First-principles data

ZnInGaO4 (space group R3m), Ag on In's site, ordered model, neutral, 2 unpaired electrons, 1e20 defects/cm³, 300 K, relaxation-time approximation | PBEsol (partly with r2SCAN force constants) + T-matrix and Boltzmann transport (remark: the same calculation in r2SCAN missed its lab check; leaves out scattering by the defect's spin or reorientation; the change in the bonds probably reaches beyond the atoms calculated; the real, disordered material conducts heat much less well) | upper cutoff frequency for 50% of the cumulative phonon thermal conductivity 1.7 THz | phonon mean free path (MFP) at which cumulative κ reaches 50% of the total 180 nm